* TeSe3 in P4/mmm, #123, uniaxially strained by +0.8% along [001]: PET-OMAD-S (machine-learned potential) cell volume per atom 24 Å³/atom
* Mg2AsI in R3m, #160: PET-OMAD-S (machine-learned potential) cell volume per atom 31 Å³/atom